Computed values

| Crystal | Space group | Theory | Remark | Energy of mixing ΔE_mix (reference states: CdZn₅S₄Te₂ and CdZn₅S₄Se₂, both in space group Cm) [meV atom⁻¹] |
|---|---|---|---|---|
| CdZn₅S₄TeSe | No. 8 | PBE+D3(BJ) | doubtful: it includes the strain energy of another functional's geometry | -2.174 |